Simulation summary

MACE-MPA-0 (machine-learned potential) predicts that a two-dimensional structure of PtSSe (remark: doubtful: it includes the strain energy of another functional's geometry) has a formation energy of -0.33 eV/atom.
PET-OMAD-S+D3(BJ) (machine-learned potential) gives MoWS2Se2 [P-6m2] (1 + 1 superlattice) a formation energy of -0.83 eV/atom.